{"formula": "Ta6W5Nb", "sg": "Immm", "xc": "N12", "mean density of states in a window of roughly ±0.4 eV centred on EF [states/eV per atom]": 0.893}
{"formula": "Pd5Cu3", "sg": "P63/mcm", "xc": "v2-sregTM", "mean density of states in a window of roughly ±0.4 eV centred on EF [states/eV per atom]": 1.125}
{"formula": "In5GaAs2Sb4", "sg": "No. 6", "case": "uniaxial strain ε = -0.5% along [010]", "xc": "HSE06", "remark": "doubtful", "mean density of states in a window of roughly ±0.4 eV centred on EF [states/eV per atom]": 0.400}
{"formula": "Cu2InO4", "sg": "No. 88", "xc": "TASK", "remark": "doubtful: the average over energy may be far from the value at the Fermi level itself, and can even change the other way", "mean density of states in a window of roughly ±0.4 eV centred on EF [states/eV per atom]": 0.287}
{"formula": "Ni4Co4Si3Ge", "sg": "No. 6", "xc": "PBEsol", "mean density of states in a window of roughly ±0.4 eV centred on EF [states/eV per atom]": 0.809}
{"formula": "Pd2AlPb", "sg": "No. 14", "xc": "r2SCAN", "mean density of states in a window of roughly ±0.4 eV centred on EF [states/eV per atom]": 0.324}
{"formula": "BaCr2GaO8", "sg": "P-3", "case": "no spin", "xc": "PBEsol", "mean density of states in a window of roughly ±0.4 eV centred on EF [states/eV per atom]": 0.739, "energy difference ΔE relative to the ferromagnetically initialised solution [meV per Cr atom]": 26.62}
{"formula": "PdSe2", "sg": "No. 12", "xc": "PBEsol", "mean density of states in a window of roughly ±0.4 eV centred on EF [states/eV per atom]": 0.401}
{"formula": "Ba2CoAuN2", "sg": "No. 47", "case": "keeping the Ba2CoCuN2 lattice", "xc": "r2SCAN", "mean density of states in a window of roughly ±0.4 eV centred on EF [states/eV per atom]": 0.271, "maximum local spin moment [μB]": 1.504}
{"formula": "V2PtAuNi8", "sg": "P-4m2", "xc": "r2SCAN", "mean density of states in a window of roughly ±0.4 eV centred on EF [states/eV per atom]": 0.968}
{"formula": "La4Li4SiGe3", "sg": "No. 5", "xc": "PBEsol", "mean density of states in a window of roughly ±0.4 eV centred on EF [states/eV per atom]": 0.831, "Hill shear modulus [GPa]": 18.11, "E_Hill [GPa]": 48.65, "polycrystalline Poisson's ratio ν (Hill average)": 0.343, "polycrystalline P-wave velocity [km s⁻¹]": 3.892, "S-wave velocity of the polycrystalline material [km s⁻¹]": 1.903}
{"formula": "VSiC2", "sg": "No. 156", "case": "[11-20] axis strained by +1%, remaining dimensions unchanged", "xc": "PBEsol", "mean density of states in a window of roughly ±0.4 eV centred on EF [states/eV per atom]": 0.386, "strain energy per atom [meV per atom]": 1.292, "uniaxial normal stress (compression negative) [GPa]": 3.714}